DFT results

Task: estimate the r2SCAN-D4//ωB97X-D3(BJ) result for the gas-phase dissociative ionization e⁻ + RuEt(CO) → RuEt⁺ (rearranged) + CO + 2 e⁻ (remark: not checked against measurements).
Answer: thermochemical threshold energy at 0 K 9.45 eV

Q: What does PBE0-D3(BJ)//ωB97X-D3(BJ) give for the gas-phase dissociative electron attachment e⁻ + TiCp2 → TiCp + Cp⁻ (remark: not checked against measurements; a ground state's spin is unsure)?
A: The thermochemical threshold energy at 0 K is 3.00 eV.

Task: estimate the r2SCAN-D4//ωB97X-D3(BJ) result for the gas-phase dissociative ionization e⁻ + BCl2(NEtMe) → BCl2⁺ + NEtMe + 2 e⁻ (remark: not checked against measurements).
Answer: thermochemical threshold energy at 0 K 12.41 eV

Q: What does ωB97M-V//ωB97X-D3(BJ) give for F⁺ fragment ion production via e⁻ + RhF2(OH) → RhF(OH) + F⁺ + 2e⁻ in the gas phase (remark: not checked against measurements)?
A: The thermochemical threshold energy at 0 K is 20.26 eV.

Task: estimate the PBE0-D3(BJ)//ωB97X-D3(BJ) result for the gas-phase dissociative electron attachment e⁻ + GaH3(AsH3) → GaH2(AsH3) + H⁻ (remark: not checked against measurements).
Answer: thermochemical threshold energy at 0 K 2.71 eV

Task: estimate the PBE0-D3(BJ)//ωB97X-D3(BJ) result for the gas-phase dissociative electron attachment e⁻ + PCl2(NEt2) → PCl2 + NEt2⁻ (remark: not checked against measurements).
Answer: thermochemical threshold energy at 0 K 2.36 eV

Task: estimate the PBE0-D3(BJ)//ωB97X-D3(BJ) result for the F⁻ + PF2⁺ ion-pair channel of gas-phase PF3 under electron impact (remark: not checked against measurements).
Answer: thermochemical threshold energy at 0 K 11.23 eV

Q: What does r2SCAN-D4//ωB97X-D3(BJ) give for the gas-phase dissociative electron attachment e⁻ + AlH(OSiMe3) → AlH + OSiMe3⁻ (remark: not checked against measurements)?
A: The thermochemical threshold energy at 0 K is 1.66 eV.

Q: What does PBE0-D3(BJ)//ωB97X-D3(BJ) give for the gas-phase dissociative electron attachment e⁻ + GaF3(OMe2) → GaF3⁻ + Me2O (remark: not checked against measurements)?
A: The thermochemical threshold energy at 0 K is -0.65 eV.

Task: estimate the r2SCAN-D4//ωB97X-D3(BJ) result for the gas-phase dissociative ionization e⁻ + Mo(EtCp)(CO)2(NO) → Mo(EtCp)(CO)(NO) + CO⁺ + 2 e⁻ (remark: not checked against measurements).
Answer: thermochemical threshold energy at 0 K 16.25 eV

Task: estimate the B2GP-PLYP-D3(BJ)//ωB97X-D3(BJ) result for the process BH(g) + e⁻ → B(g) + H⁺(g) + 2e⁻ (remark: not checked against measurements).
Answer: thermochemical threshold energy at 0 K 16.98 eV

Task: estimate the ωB97M-V//ωB97X-D3(BJ) result for the gas-phase ion-pair formation e⁻ + CoClBr2 → CoClBr⁺ + Br⁻ + e⁻ (remark: not checked against measurements).
Answer: thermochemical threshold energy at 0 K 8.38 eV

Task: estimate the PBE0-D3(BJ)//ωB97X-D3(BJ) result for the gas-phase dissociative ionization e⁻ + AlEt3 → AlEt2⁺ + C2H5 + 2 e⁻ (remark: not checked against measurements).
Answer: thermochemical threshold energy at 0 K 9.16 eV

Task: estimate the PBE0-D3(BJ)//ωB97X-D3(BJ) result for the H⁻ + WHCl2⁺ ion-pair channel of gas-phase WH2Cl2 under electron impact (remark: not checked against measurements).
Answer: thermochemical threshold energy at 0 K 10.35 eV

Q: What does r2SCAN-D4//ωB97X-D3(BJ) give for the gas-phase dissociative electron attachment e⁻ + Mo(CO)5(CNMe) → Mo(CO)5⁻ + CNMe (CNMe: methyl isocyanide) (remark: not checked against measurements)?
A: The thermochemical threshold energy at 0 K is -0.22 eV.

Q: What does ωB97M-V//ωB97X-D3(BJ) give for the gas-phase ion-pair formation e⁻ + MoO2Cl(NEt2) → MoOCl(NEt2)⁺ + O⁻ + e⁻ (remark: not checked against measurements)?
A: The thermochemical threshold energy at 0 K is 12.16 eV.

Task: estimate the r2SCAN-D4//ωB97X-D3(BJ) result for the gas-phase dissociative electron attachment e⁻ + GaMe(NHMe) → Ga(NHMe) + CH3⁻ (remark: not checked against measurements).
Answer: thermochemical threshold energy at 0 K 1.27 eV

Task: estimate the PBE0-D3(BJ)//ωB97X-D3(BJ) result for the gas-phase ion-pair formation e⁻ + GaHEt2 → GaHEt⁺ + C2H5⁻ + e⁻ (remark: not checked against measurements).
Answer: thermochemical threshold energy at 0 K 9.58 eV

Task: estimate the PBE0-D3(BJ)//ωB97X-D3(BJ) result for the gas-phase dissociative ionization e⁻ + ZnMePh → ZnMe + Ph⁺ + 2 e⁻ (remark: not checked against measurements).
Answer: thermochemical threshold energy at 0 K 11.65 eV

Task: estimate the ωB97M-V//ωB97X-D3(BJ) result for the gas-phase dissociative ionization e⁻ + RuMe(CO)2 → Ru(CO)2 + CH3⁺ + 2 e⁻ (remark: not checked against measurements).
Answer: thermochemical threshold energy at 0 K 12.04 eV

Task: estimate the CCSD(T)//ωB97X-D3(BJ) result for the gas-phase DEA reaction BH(OH)2 + e⁻ → B(OH)2⁻ + H (remark: not checked against measurements).
Answer: thermochemical threshold energy at 0 K 3.96 eV

Task: estimate the B2GP-PLYP-D3(BJ)//ωB97X-D3(BJ) result for the gas-phase dissociative electron attachment e⁻ + GeMe3(iPr) → GeMe3⁻ + iPr (remark: not checked against measurements).
Answer: thermochemical threshold energy at 0 K 1.98 eV

Q: What does ωB97M-V//ωB97X-D3(BJ) give for F-atom loss on electron ionization of gaseous SiF2ClBr (products: SiFClBr⁺ + F + 2 e⁻) (remark: not checked against measurements)?
A: The thermochemical threshold energy at 0 K is 14.64 eV.

Q: What does ωB97M-V//ωB97X-D3(BJ) give for the gas-phase dissociative electron attachment e⁻ + Nb(OEt)5 → Nb(OEt)4 + OEt⁻ (remark: not checked against measurements)?
A: The thermochemical threshold energy at 0 K is 2.22 eV.

Q: What does B2GP-PLYP-D3(BJ)//ωB97X-D3(BJ) give for gas-phase dissociative ionisation to a cation made up of loosely bound fragments (GeH2(AsH3) + e⁻ → GeH2⁺ + AsH3 + 2e⁻) (remark: not checked against measurements)?
A: The thermochemical threshold energy at 0 K is 9.48 eV.

Task: estimate the r2SCAN-D4//ωB97X-D3(BJ) result for the gas-phase DEA channel AuCl(PH3) + e⁻ → AuCl⁻ + PH3 (remark: not checked against measurements).
Answer: thermochemical threshold energy at 0 K 0.32 eV

Q: What does PBE0-D3(BJ)//ωB97X-D3(BJ) give for the gas-phase dissociative electron attachment e⁻ + PHEt → PH + C2H5⁻ (remark: not checked against measurements)?
A: The thermochemical threshold energy at 0 K is 3.12 eV.

Q: What does r2SCAN-D4//ωB97X-D3(BJ) give for the Br⁻ + RhBr2⁺ ion-pair channel of gas-phase RhBr3 under electron impact (remark: not checked against measurements; a ground state's spin is unsure)?
A: The thermochemical threshold energy at 0 K is 8.03 eV.

Task: estimate the ωB97M-V//ωB97X-D3(BJ) result for e + BO(OH) → OH + BO+ + 2e (dissociative ionization, gas phase) (remark: not checked against measurements).
Answer: thermochemical threshold energy at 0 K 19.18 eV

Q: What does B2GP-PLYP-D3(BJ)//ωB97X-D3(BJ) give for the gas-phase dissociative ionization e⁻ + SiMe2(tBu) → SiMe2⁺ + tBu + 2 e⁻ (remark: not checked against measurements)?
A: The thermochemical threshold energy at 0 K is 9.95 eV.

Task: estimate the B2GP-PLYP-D3(BJ)//ωB97X-D3(BJ) result for the gas-phase dissociative electron attachment e⁻ + H3PO3 → PO(OH)2 + H⁻ (parent molecule: phosphonic acid) (remark: not checked against measurements).
Answer: thermochemical threshold energy at 0 K 3.35 eV

Task: estimate the CCSD(T)//ωB97X-D3(BJ) result for the gas-phase dissociative ionization e⁻ + B(vinyl)Cl2 → B(vinyl)Cl⁺ + Cl + 2 e⁻ (remark: not checked against measurements).
Answer: thermochemical threshold energy at 0 K 11.88 eV